Calculations on interstitial Si in Ga7AlAs8 (F-43m) (an ordered alloy) with r²SCAN yield a nearest-neighbour Si–Ga distance, charge state +2 of 2.63 angstrom and a nearest-neighbour Si–Ga distance, charge state 0 of 2.26 angstrom.